DFT results

We ran HSE06 on tetragonal Ag3F2 (I4/mmm) and found that its computed E_g^dir is 3.12 eV and its theoretical density is 6.70 g/cc.